First-principles data

formula, space group, system, functional, result
Ga3Hf5, "P63/mcm, No. 193", "neutral missing hafnium atom (v_Hf) (8-fold site), simulation box of 32 atoms", r2SCAN, mean outward shift of the defect site's first shell of neighbours -0.066 Å; largest shift of a host atom 0.163 Å
Cd6S4SeTe, R3, "Hg substituting for Cd (next to 3 S and 1 Se), 1 in 12", DD-r²SCANH, computed widest gap near the Fermi level 1.924 eV; computed gap between filled and empty levels 1.924 eV